First-principles data

Compound  Symmetry  Method  Calculated band gap [eV]
rhombohedral AuCNS  R3m  HSE06 hybrid DFT  2.0